Task: estimate the r²SCAN with HSE06 band edges result for largely disordered CdNi on amorphous Al2O3 with 2 O/nm² between them (remark: a learned potential made the glass; doubtful).
Answer: hole barrier 3.987 eV

Q: What does r²SCAN with HSE06 band edges give for the crystalline VZrC2/amorphous Al2O3 interface, with 7 interfacial O atoms per nm² (remark: a learned potential made the glass; doubtful)?
A: The hole barrier is 4.075 eV.

Q: What does r²SCAN with HSE06 band edges give for the crystalline MoTiC2/amorphous Al2O3 interface, with 4.5 interfacial O atoms per nm² (remark: a learned potential made the glass; doubtful)?
A: The hole barrier is 4.007 eV.

Task: estimate the r²SCAN with hybrid band edges result for amorphous Hf0.9P0.1O2.05 on 4H-SiC (remark: a learned potential made the glass).
Answer: hole barrier 2.187 eV

Task: estimate the r²SCAN with HSE06 band edges result for the crystalline Ni/amorphous HfO2 interface, with 2 interfacial O atoms per nm² (remark: a learned potential made the glass; doubtful).
Answer: hole barrier 3.027 eV

Task: estimate the r²SCAN with HSE06 band edges result for crystalline NbAlC2 on amorphous Al2O3 with 4.5 O/nm² between them (remark: a learned potential made the glass; doubtful).
Answer: hole barrier 4.395 eV

Task: estimate the r²SCAN with HSE06 band edges result for Sr3Pt on amorphous SiO2 (remark: a learned potential made the glass; doubtful).
Answer: hole barrier 6.341 eV

Task: estimate the r²SCAN with hybrid band edges result for the 4H-SiC/amorphous Nb0.8Y0.2O2.3 interface (remark: a learned potential made the glass).
Answer: hole barrier 2.406 eV

Q: What does r²SCAN with HSE06 band edges give for the largely disordered Hf3Cu/amorphous HfO2 interface (remark: a learned potential made the glass; doubtful)?
A: The hole barrier is 4.376 eV.

Task: estimate the r²SCAN with HSE06 band edges result for the crystalline Mo3HfN4/amorphous ZrO2 interface, with 7 interfacial O atoms per nm² (remark: a learned potential made the glass; doubtful).
Answer: hole barrier 4.076 eV

Task: estimate the r²SCAN with HSE06 band edges result for the Pt3Bi/amorphous Al2O3 interface (remark: a learned potential made the glass; doubtful).
Answer: hole barrier 3.882 eV

Q: What does r²SCAN with hybrid band edges give for the GaN/amorphous Ta0.7Al0.3O2.2 interface (remark: a learned potential made the glass)?
A: The hole barrier is 1.272 eV.